Task: estimate the PBE0-D3(BJ)//ωB97X-D3(BJ) result for the gas-phase abstraction Hf(N(CH3)2)4 + H → Hf(CH3NCH2)(N(CH3)2)3 + H2 (remark: the same calculation in ωB97M-V missed its lab check on activation energies).
Answer: enthalpy barrier at 298 K with respect to the free reactants on the doublet potential energy surface -5.0 kJ/mol

Q: What does r2SCAN-D4/SMD//B3LYP-D4 give for the reaction of HF with WO2(OH)–OWO2OH (model compound for WO3) that cleaves the W–O linkage in aqueous solution (microsolvated by 3 extra waters, 1 mol/L etchant, metal binds the entering ligand first) (remark: this method missed its lab check; the metal has fewer neighbors than in many solids, so may react far more easily than its film; the metal may hold too few waters; ωB97M-V's barriers on metals are below measured ones; forms with a further bridge, which can be much lower, were left out)?
A: The ΔG‡ at 25 °C (maximum rise in G from the reactants or any prior minimum) is 39.6 kJ/mol and the base-10 logarithm of the per-bond Eyring rate in s⁻¹ at 25 °C and an etchant concentration of 1 mol L⁻¹ is 5.9.

Task: estimate the r2SCAN+rVV10 result for a vacuum-separated HfO2 (111) slab containing 5 cation layers and constructed from the monoclinic structure (space group P21/c) (adsorbate density 3 HCl/49 Å² on each face) (remark: not checked against measurements; sensitive to the arrangement of H).
Answer: absolute vacuum-level difference between the two surfaces 0.05 eV and Δ(E_vac − E_VBM) relative to the bare film (bulk VBM, mean of the two faces) 0.90 eV

Task: estimate the rev-vdW-DF2 result for the reaction ScCp2* → Sc(cyclo[CCHCHCHCH])(Cp)* + H* on Al/Sc-terminated Al3Sc(111) (remark: this method puts whole depositions too far uphill).
Answer: surface reaction energy ΔE, each adsorbate in its own cell -0.42 eV

Q: What does DFT (r2SCAN) give for intergranular self-diffusion of ruthenium along the (10-11)[1-210] symmetrical tilt boundary in its hcp phase (remark: this method missed its lab check; may depend on the cell's width)?
A: The change in diffusion activation energy from bulk to boundary (direction of lowest activation energy) is -1.80 eV.

Q: What does a collision-limit estimate on ωB97M-V//PBE0-D3(BJ) give for the gas-phase reaction Sn(tBu)4 → Sn(tBu)3 + tBu (remark: not checked against measurements)?
A: The upper limit of log10 k∞ (k∞ in s⁻¹) at 200 °C is -5.1, the upper limit of log10 k∞ (k∞ in s⁻¹) at 300 °C is -0.5 and the upper limit of log10 k∞ (k∞ in s⁻¹) at 400 °C is 2.8.

Q: What does vdW-DF2 give for SiH(NMe2)3 adsorbed on bare θ-TaN(0001), ending in Ta (coverage 1.12 per nm², intact) (remark: the surface is metastable, as it has a lower form; at best metastable, as a reacted form is lower in r2SCAN+rVV10)?
A: The shortest adsorbate–surface N–Ta distance is 2.38 Å.

Task: estimate the collision-limit rate theory on PBE0-D3(BJ)//ωB97X-D3(BJ) result for the vapor-phase exchange reaction of ScCl3 with SiH3N(CH3)2 yielding Sc(N(CH3)2)Cl2 and SiH3Cl (remark: not checked against measurements; no saddle was found, and the real rate may be far lower; the pair may be trapped as a complex).
Answer: decadic logarithm of an upper limit on the reaction rate constant in cm³ per molecule per second at 100 °C in the high-pressure limit -14.9, decadic logarithm of an upper limit on the reaction rate constant in cm³ per molecule per second at 200 °C in the high-pressure limit -13.8, decadic logarithm of an upper limit on the reaction rate constant in cm³ per molecule per second at 300 °C in the high-pressure limit -13.1 and decadic logarithm of an upper limit on the reaction rate constant in cm³ per molecule per second at 400 °C in the high-pressure limit -12.6

Q: What does CCSD(T)//ωB97X-D3(BJ) give for the gas-phase dissociative ionization e⁻ + S(OMe)2 → S(OMe) + OCH3⁺ (rearranged) + 2 e⁻ (remark: not checked against measurements)?
A: The thermodynamic threshold (T = 0 K) is 9.90 eV.

Q: What does ωB97X-D3(BJ) give for the gas-phase ligand exchange Ta((CH3)3CN)(N(CH3)2)3 + Si2H6 → TaH((CH3)3CN)(N(CH3)2)2 + CH3N(CH3)SiH2SiH3?
A: The entropy of reaction at 298 K and 1 bar is 51.8 J/(mol K) and the ΔZPE_rxn is 0.2 kJ/mol.

Q: What does hybrid DFT (HSE06) give for Si_i in α-quartz SiO2 (ground-state configuration in each charge state) (remark: a doubtful state; depends on the cell's size; not checked against measurements)?
A: The strain derivative of the defect formation energy, dE_f/dε, for biaxial tension in the (001) plane, q = +4, EF at the VBM is -5 meV/%, the rate of change of the formation energy with uniaxial-stress tensile strain along [100], q = +4, Fermi energy at the valence band edge, lowest value over orientations is -18 meV/% and the max ∂E_form/∂ε for [100] uniaxial stress, tension positive, maximum taken over orientations, charge state q = +4, εF = VBM is 26 meV/%.

Q: What does PBE0-D3(BJ)/SMD//B3LYP-D4 with no outer waters give for the aqueous conversion of [Zr(CO3)(OH)2(H2O)3] (pentagonal bipyramidal, singlet, ligand bound by 2 O) to [Zr(CO3)(OH)2(H2O)2] (trigonal prismatic, singlet, ligand bound by 2 O) (balanced by liquid water; ligand, in any protonation state: carbonate) (remark: not checked against measurements)?
A: The standard Gibbs energy difference (products − reactants) at 25 °C is 12.9 kJ/mol.

Q: What does LAK on r2SCAN geometries give for an O atom (bonded to 1 In and 3 Zn; to 2 In and 2 Zn without the defect; 3.87 Å from the defect) at an O vacancy (charge 0; the missing O was bonded to 1 In, 1 Ga and 1 Zn; nearest metals Ga at 1.4 Å, Zn at 1.8 Å, In at 2.2 Å, Zn at 3.0 Å and In at 3.5 Å) in InGaZnO4 (amorphous, low density, 5.24 g/cm³) (remark: such values missed their lab check; a learned potential made the glass)?
A: The C_Q(¹⁷O) is -2.52 MHz.

Q: What does DFT-PBEsol give for CsCl-type PdLu (remark: not checked against measurements)?
A: The ballistic conductance per unit area across the (001) plane is 0.807 ×10¹⁵ S/m², the ballistic conductance per unit area across the (110) plane is 0.908 ×10¹⁵ S/m², the ballistic conductance per unit area across the (111) plane is 0.950 ×10¹⁵ S/m² and the average Sharvin conductance per unit area over all plane orientations is 0.903 ×10¹⁵ S/m².

Q: What does RPBE give for an adsorbed W monomer at a type-B step (triangular microfacet) on Rh(111) (remark: the same calculation in r2SCAN+rVV10 missed its lab check on metal adatoms; the adatom is metastable, as it's lower once it enters or rearranges the surface)?
A: The ΔE_ads at the bottom of the step, from the free atom (negative for exothermic adsorption) is -6.840 eV.

Task: estimate the DFT (r2SCAN) result for an In atom (neighbours O at 2.05, 2.06, 2.07, 2.12 and 2.48 Å; nearest metal Ga at 3.09 Å; 2.77 Å from the defect) at interstitial H (charge 0; as H on metal; nearest metals Zn at 1.7 Å, In at 2.1 Å, Zn at 2.6 Å, In at 2.8 Å and In at 3.0 Å) in a-InGaZnO (In:Ga:Zn = 2:1:1) (remark: a learned potential made the glass; the structure isn't a minimum in HSE06; this method's Ga and In couplings were 30 to 70% too small in two measured radicals; the isotropic part lacks core polarization; this form is never the stable one in HSE06).
Answer: A_iso(¹¹⁵In) -38.4 MHz, smallest-magnitude eigenvalue of the In-115 hyperfine matrix -37.9 MHz, ¹¹⁵In hyperfine interaction along the principal axis of second-strongest coupling -38.1 MHz and A_max(¹¹⁵In) (hyperfine principal value of largest magnitude) -39.2 MHz

Task: estimate the rev-vdW-DF2 result for adsorbed AlH(CH2CHCH2) on Al/Ni-terminated NiAl(110).
Answer: net charge of the adsorbed species by Bader analysis 0.56 e, change in work function due to adsorption of one adsorbate per 0.94 nm² -0.51 eV and highest unscaled harmonic adsorbate frequency ω_max 3131 cm^-1

Task: estimate the ωB97M-V/SMD//B3LYP-D4 with 12 explicit outer waters result for the aqueous equilibrium [Ag(CN)3]²⁻ + CN⁻ ⇌ [Ag(CN)4]³⁻ (ligand, in any protonation state: cyanide) (remark: this method missed its lab check; the method's mean absolute error on like measurements is 1.8 log units).
Answer: log10 of the association constant at 25 °C -2.1 and standard molar Gibbs energy of reaction at 25 °C 12.2 kJ/mol

Q: What does scalar-relativistic LDA give for the isolated neutral S–V diatomic system (head-on approach along the lowest potential curve found, at the stated c.m. energy) (remark: not checked against measurements)?
A: The minimum interatomic separation R_min in a collision at 1 eV is 1.505 Å, the minimum interatomic separation R_min in a collision at 3 eV is 1.457 Å, the minimum interatomic separation R_min in a collision at 10 eV is 1.340 Å, the minimum interatomic separation R_min in a collision at 30 eV is 1.151 Å, the minimum interatomic separation R_min in a collision at 100 eV is 0.908 Å and the minimum interatomic separation R_min in a collision at 300 eV is 0.693 Å.

Task: estimate the DFT (r2SCAN) result for an O atom (bonded to 2 In and 1 Ga; 2.70 Å from the defect) at interstitial H (charge +1; as a hydroxyl; nearest metals Ga at 2.4 Å, In at 2.7 Å, In at 2.7 Å, Ga at 2.9 Å and Ga at 3.1 Å) in a-InGaZnO (In:Ga:Zn = 4:1:1) (remark: not checked against measurements; a learned potential made the glass; without the cell's charged background, about 0.2 eV higher per unit of positive charge; with the core hole its sign may differ).
Answer: ΔEB(O 1s, initial state) with respect to the pristine-film O average 0.16 eV and O 1s binding energy shift in the initial-state approximation, relative to the same atom without the defect 0.14 eV

Q: What does optB88-vdW//rev-vdW-DF2 give for the reaction Hf(N(CH3)2)2N* → Hf(N(CH3)2)N* + N(CH3)2* on Hf/N-terminated HfN(100) (remark: this method puts whole depositions too far uphill; the program warned about an electronic state)?
A: The surface reaction energy ΔE, each adsorbate in its own cell is 1.04 eV.

Task: estimate the RPBE on rescaled rev-vdW-DF2 geometries result for inward diffusion of N at the stepped Ir(211) surface (1.4 N atoms/nm², from its most stable site up to 2.15 Å deep to that 2.15 to 4.3 Å deep).
Answer: overall classical barrier height (ZPE excluded) 2.69 eV

Q: What does DFT (r2SCAN) give for a Ga atom (neighbours O at 1.85, 1.85, 1.88 and 1.89 Å; nearest metal Ga at 2.97 Å; 5.01 Å from the defect) at an O vacancy holding one H (charge 0; as H on metal; the missing O was bonded to 3 Ga; nearest metals Ga at 1.7 Å, Ga at 1.9 Å, Ga at 2.5 Å, Ga at 3.3 Å and Ga at 3.3 Å) in amorphous form of Ga2O3 (remark: not checked against measurements; a learned potential made the glass; this method's Ga and In couplings were 30 to 70% too small in two measured radicals; the isotropic part lacks core polarization; this form is never the stable one in HSE06)?
A: The isotropic average Tr(A)/3 of the ⁶⁹Ga hyperfine tensor is 122 MHz, the gallium-69 principal hyperfine value of least magnitude is 118 MHz, the principal ⁶⁹Ga hyperfine coupling constant of intermediate magnitude is 119 MHz and the ⁶⁹Ga HFC tensor principal value of greatest magnitude is 129 MHz.

Task: estimate the r2SCAN+rVV10 result for Ba-alloyed SrTiO3 perovskite with 3 Ba on the Sr sublattice per 4 formula units (lowest arrangement found, (110) film at +2% biaxial strain, space group Pm, pseudocubic axes a ≤ b) (remark: not checked against measurements; for one orientation of the dopants).
Answer: a 4.000 Å, lattice parameter b 4.000 Å, c lattice parameter 4.058 Å, V/f.u. 64.90 Å^3, avg. ∠M–X–M (X = anion linking MX₆ octahedra) 170.9 deg and maximum angular distortion of the unit cell from 90° 1.7 deg

Task: estimate the PBEsol ΔSCF on r2SCAN+rVV10 geometries result for hydroxylated monoclinic ZrO2(-111), with 2.3 terminal OH, 2.3 bridging OH and 2.3 H2O per nm² (remark: its lab check passed, but had no case like this).
Answer: O 1s core-electron binding energy (CEBE) in the slab interior at ~5 Å depth, referred to vacuum and anchored to one measured line 534.66 eV

Q: What does PBEsol at r2SCAN's lattice give for a C_Si-C_N pair in beta-Si3N4 (charge -3, C1 symmetry, local vibrational mode: the highest of 2 found about its light atoms, mainly a stretch of C-C) (remark: further local modes may be missing)?
A: The harmonic vibrational frequency is 1450 cm^-1.

Task: estimate the ωB97M-V//ωB97X-D3(BJ) result for the gas-phase dissociative electron attachment e⁻ + TeCl(OEt) → TeCl⁻ + OEt (remark: not checked against measurements; a structure keeps a stray imaginary mode).
Answer: thermodynamic threshold (T = 0 K) -0.16 eV

Task: estimate the DFT (r2SCAN) result for (O2)_i in amorphous In–Ga–Zn–O (In:Ga:Zn = 2:3:1) (charge -2, as a peroxide ion, with O bonded to Ga at 1.97 Å, In at 2.20 Å, and O bonded to Ga at 1.97 Å, Ga at 2.10 Å, In at 2.51 Å) (remark: a learned potential made the glass).
Answer: d_O–O 1.472 Å, highest harmonic vibrational frequency of the defect atoms (host fixed) 879 cm^-1 and average partial charge of that oxygen from Bader analysis -0.73 e

Q: What does ωB97M-V//ωB97X-D3(BJ) give for gaseous ZrCl4(NHMe2) (name: tetrachloro(dimethylamine)zirconium)?
A: The negative of the cation's reorganisation energy from the neutral geometry (cation fragments into a loose complex) is -1.86 eV and the ΔE_relax (anion, neutral geometry → anion geometry) is -0.46 eV.

Q: What does HISS give for O-site vacancy in 1:5 Ga:Zn amorphous oxide (cation atomic ratio) (150-atom supercell, sample 6) (remark: a learned potential made the glass; not checked against measurements; corrected for the glass's own relaxation)?
A: The long-range migration barrier from the lowest-energy site, charge state +2 is 1.42 eV.

Task: estimate the scalar-relativistic r2SCAN result for the isolated neutral P–Sn diatomic system (lowest electronic state found, positive when Sn carries the partial positive charge).
Answer: μ(R = 0.25 Å) -0.34 D, μ(R = 0.3 Å) -1.39 D, μ(R = 0.35 Å) -1.90 D, μ(R = 0.4 Å) -1.89 D, μ(R = 0.45 Å) 0.23 D and μ(R = 0.5 Å) -1.55 D

Q: What does hybrid DFT (HSE06) give for a Ga dangling bond (backed by two As and one O) with added H near the interface of Al2O3 on cation-terminated In0.5Ga0.5As(001) (0.3 Å inside In0.5Ga0.5As from interface 2, where its bottom cation-terminated (001) surface meets Al2O3) (remark: one site in one model)?
A: The total spin magnetisation in charge state 0 is 0.00 μB.